| compound | symmetry | case | functional | remark | result |
|---|---|---|---|---|---|
| Mg2CdZn3O6 | P3m1, trigonal | N-for-O substitution (site 5 of 6), site fraction 1/18 | PBE | - | lattice parameter a 3.330 Å; c lattice constant 16.24 Å; ⟨d⟩ from the doped site to its 4 NNs 2.103 Å; relative change in volume per atom 0.044 % |
| As2Sb2SeS2Te3 | P-1, triclinic | - | PBE+D3(BJ) | - | mean bond length at the Se site for 3-fold coordination 2.754 Å |
| Al6As2PSb3 | P31m, trigonal | - | PBE | doubtful: the gap is so narrow that the bands may be inverted | electron effective mass m* 0.11 m0 |
| LiAg2 | P2/m, monoclinic | - | PBEsol | - | lattice parameter a 4.847 Å; unit cell dimension b 2.834 Å; c lattice constant 7.056 Å; crystallographic density Dx 7.784 g/cm^3; mean nearest-neighbour distance 2.757 Å; cell angle beta (conventional cell) 101.5 deg |